Computed values

InB2N3 [P63/m] (at 3 GPa) was studied in r2SCAN+rVV10, where its change in cell volume equals -5.420 %.
PbCd2S3 [P3m1, #156] was studied in HSE06 hybrid DFT, where its calculated smallest direct gap equals 2.454 eV.